Computed values

1. CsCeGeSe4 [P21]: HSE06 theoretical energy gap 2.5 eV
2. Nd2O9W2 [P21/c, monoclinic]: HSE06 (remark: 4f levels left out) theoretical energy gap 4.8 eV